Simulation summary

Q: What does r2SCAN give for monoclinic Sr₂Ca₃Si₂N₆(111) surface (C2/c, no. 15)?
A: The surface energy is 1.25 J m-2.